When AgIn<sub>6</sub>Bi [P4/mmm, tetragonal] is calculated with DFT (LDA), the computed energy gap is 0.00 eV.
When TaNb<sub>2</sub>VN<sub>4</sub> [Pmm2, orthorhombic] (at 9 GPa) is calculated with PBE0, the computed energy gap is 0.00 eV.
We ran LAK on PtSi<sub>2</sub>O<sub>4</sub> [P2<sub>1</sub>/c, monoclinic] and found that its computed energy gap is 1.28 eV.
We ran PBEsol+SOC on FePt<sub>2</sub>Zn [P4/mmm, tetragonal] and found that its computed energy gap is 0.00 eV.
We ran B3PW91 on Hf<sub>2</sub>Zr<sub>2</sub>Se<sub>7</sub>Te [Pm, monoclinic] (-0.75% uniaxial strain along [100]) and found that its computed energy gap is 0.82 eV.
We ran rev-vdW-DF2 on TiMo<sub>3</sub>S<sub>2</sub>Te<sub>6</sub> [P3m1, trigonal] and found that its computed energy gap is 0.00 eV.
When Ti3TaCN [Amm2] is calculated with PBEsol+DMFT, the computed energy gap is 0.00 eV.
When CoNi<sub>4</sub>Ru<sub>2</sub>Si<sub>4</sub> [P3m1, trigonal] (on the lattice of CoNi4Ru2Ge4) is calculated with DFT (r2SCAN), the computed energy gap is 0.00 eV.
We ran r²SCAN+D3(BJ) on C<sub>10</sub>H<sub>14</sub>O<sub>4</sub>Pt [P-1, triclinic] (at 4 GPa) and found that its computed energy gap is 2.37 eV.
We ran r²SCAN+D3(BJ) on Mg<sub>2</sub>Hg<sub>4</sub>SSe<sub>5</sub> [P3m1, trigonal] (-1% biaxial strain in the (0001) plane) and found that its computed energy gap is 0.00 eV.
When ZrTeFI [R3m, rhombohedral] (R3m order with 55% unlike pairs) is calculated with GW (G₀W₀@PBE), the computed energy gap is 1.56 eV.
When Hf<sub>2</sub>ReCo<sub>3</sub> [P6<sub>3</sub>/mmc, hexagonal] is calculated with hybrid DFT (HSE06), the computed energy gap is 0.00 eV.